Simulation summary

TiAuZnAl (F$\bar{4}$3m)
functional: HSE
bulk modulus: 131 GPa